Calculated properties

formula & space group & case & method & remark & result & expt. \\
\hline
Ca4NiPt3Ga2 & #8 & - & PET-OMat-S (machine-learned potential) & - & formation energy from the elements -0.81 eV atom⁻¹ & - \\
La4SeS3At4 & Cm & - & DFT-LDA & doubtful: it includes the strain energy of another functional's geometry & mixing energy relative to LaSAt and LaSeAt in the R-3m structure 5.029 meV atom⁻¹ & - \\
ordered In0.2Ga0.8P0.6Sb0.4 & #160 & under biaxial strain of +3% in the (0001) plane & HSE06 hybrid DFT & - & energy relative to the unstrained structure 19.23 meV atom⁻¹; half-trace of the in-plane stress tensor (compression negative) 3.935 GPa & - \\
BaLaAu2As2 & #164 & using the BaLaNi2As2 cell parameters & HSE06 hybrid DFT & - & calculated E_gap 0.00 eV & - \\
ordered Ga0.4Al0.6P & #160 & - & MACE-MPA-0 (machine-learned potential) & - & V/N 20.8 Å³ per atom & - \\
LiScSTe & #156 & using the LiLuSTe cell parameters & LDA+SOC & - & lowest optical-branch frequency at the BZ center (negative for an imaginary mode) 109.3 cm⁻¹ & - \\
PdTe5 & P2/m & - & r2SCAN meta-GGA & - & formation energy from the elements -0.14 eV atom⁻¹ & - \\
Ge2As2Te5 & P-3m1 & - & HSE06 hybrid DFT & - & calculated min. direct gap 0.601 eV & - \\
Ta2O5 & Cmmm & started as P2/m & r²SCAN0 & - & calculated E_gap 4.69 eV & Ta2O5 (phase not stated): band gap = 4.2 eV (300 K) \\
Pd3Au & #139 & at 8 GPa & HSE06 hybrid DFT & - & V/N 14.9 Å³ per atom & - \\
Ca2PtP & #38 & - & BEEF-vdW & - & formation energy from the elements -0.97 eV atom⁻¹ & - \\
BaZnTe2O7 & #40 & under biaxial strain of -3% in the (001) plane & DFT (PBEsol) & - & calculated E_gap 1.90 eV & - \\